DFT results

CaCd2P2 in P-3m1 / r²SCAN+rVV10 / magnetic moment: 0.00 μB/atom
Co3FeS8 in R-3 / DFT-r2SCAN / magnetic moment: 0.25 μB/atom